DFT results

According to r2SCAN+U, NiO₇P₂ in P2₁ has a stiffness coefficient c46 of -28.1 GPa.
At the r2SCAN+U level, Fe₂NiO₈P₂ in P2₁ shows a stiffness coefficient c44 of 61.5 GPa, a stiffness coefficient c55 of 50.3 GPa, a stiffness coefficient c66 of 42.5 GPa, a stiffness coefficient c15 of -25.3 GPa, a stiffness coefficient c25 of -15.5 GPa and a stiffness coefficient c35 of -16.6 GPa.